Q: What does r2SCAN meta-GGA give for Mg2 Ni1 O7 Si2 in P-42_1m, #113?
A: The maximum atom-resolved spin moment is 1.670 μ_B.

Task: estimate the PBE+U result for CaTlNiO4 in P212121.
Answer: maximum atom-resolved spin moment 2.050 μ_B